DFT results

r2SCAN+rVV10 gives monoclinic PtInTe4 (No. 12) a real dielectric function ε_1(633 nm) of -1.7 and an imaginary permittivity ε″ at 633 nm of 26.
r2SCAN+rVV10 predicts that Sr2Ag4InBi3 (P-4m2) has a real dielectric function ε_1(633 nm) of 2.0 and an imaginary permittivity ε″ at 633 nm of 14.
r²SCAN gives tetragonal HfNi9Si2 (No. 123) a real dielectric function ε_1(633 nm) of -9.8 and an imaginary permittivity ε″ at 633 nm of 30.
r²SCAN predicts that orthorhombic ZrNi5B2 (No. 71) has a real dielectric function ε_1(633 nm) of -7.2 and an imaginary permittivity ε″ at 633 nm of 26.